DFT results

## rutile TiO2/GeO2 (101) superlattice, alternating 3 and 1 cation planes, zero stress
r²SCAN+rVV10 results
remark: not checked against measurements
E_form from 0.75 rutile-type TiO2 + 0.25 rutile-type GeO2: 54.9 meV per formula unit